Computed values

Ru3Pd3Al5Sn (Cmm2), on the lattice of Ru3Pd3Al5Ga by GGA-PBEsol -> density of states within about 0.4 eV of the Fermi level 0.247 states/eV per atom